At the r²SCAN + SOC level, ScAcNa2Te4 (P2/m) shows a valence split off energy of 0.87 eV, a valence spin splitting of 0.00 meV, a valence spin splitting coefficient α of 0.00 eV Å, a conduction spin splitting of 0.00 meV and a conduction spin splitting coefficient α of 0.00 eV Å. At the r²SCAN + SOC level, RbK2VSe4 (I-42m) shows a valence split off energy of 0.19 eV, a valence spin splitting of 0.00 meV, a valence spin splitting coefficient α of 0.06 eV Å and a conduction spin splitting of 0.00 meV. According to r²SCAN + SOC, InNaGeSe4 (I-4) has a valence split off energy of 0.37 eV, a valence spin splitting of 49 meV, a valence spin splitting coefficient α of 0.36 eV Å and a conduction spin splitting of 0.00 meV. At the r²SCAN + SOC level, GaZn2AgTe4 (I-42m) shows a valence split off energy of 0.74 eV, a valence spin splitting of 0.00 meV, a valence spin splitting coefficient α of 0.14 eV Å and a conduction spin splitting of 0.00 meV. At the r²SCAN + SOC level, InCuI2Br2 (P1) shows a valence split off energy of 0.19 eV, a valence spin splitting of 16 meV, a valence spin splitting coefficient α of 0.19 eV Å, a conduction spin splitting of 14 meV and a conduction spin splitting coefficient α of 0.33 eV Å. According to r²SCAN + SOC, TaKRb2Se4 (I-42m) has a valence split off energy of 0.19 eV, a valence spin splitting of 0.00 meV, a conduction spin splitting of 0.00 meV and a conduction spin splitting coefficient α of 0.08 eV Å. At the r²SCAN + SOC level, Ta3PaK4O12 (Im-3m) shows a valence split off energy of 0.019 eV, a valence spin splitting of 0.00 meV, a valence spin splitting coefficient α of 0.00 eV Å, a conduction spin splitting of 0.00 meV and a conduction spin splitting coefficient α of 0.00 eV Å. According to r²SCAN + SOC, Tl2CdSe4 (I-4) has a valence split off energy of 0.35 eV, a valence spin splitting of 0.00 meV, a valence spin splitting coefficient α of 0.36 eV Å, a conduction spin splitting of 0.00 meV and a conduction spin splitting coefficient α of 0.37 eV Å. According to r²SCAN + SOC, SnNiZr half-Heusler has a valence split off energy of 0.021 eV, a valence spin splitting of 0.00 meV, a conduction spin splitting of 0.00 meV and a conduction spin splitting coefficient α of 0.16 eV Å. At the r²SCAN + SOC level, Ba3Br2F4 (I4/mmm) shows a valence split off energy of 0.51 eV, a valence spin splitting of 0.00 meV, a valence spin splitting coefficient α of 0.00 eV Å, a conduction spin splitting of 0.00 meV and a conduction spin splitting coefficient α of 0.00 eV Å. According to r²SCAN + SOC, Rb5PSe4Cl2 (Amm2) has a valence split off energy of 0.19 eV, a valence spin splitting of 6 meV and a conduction spin splitting of 0.00 meV. According to r²SCAN + SOC, ZnBrCl (Cmc21) has a valence split off energy of 0.32 eV, a valence spin splitting of 0.00 meV, a valence spin splitting coefficient α of 0.10 eV Å, a conduction spin splitting of 0.00 meV and a conduction spin splitting coefficient α of 0.11 eV Å.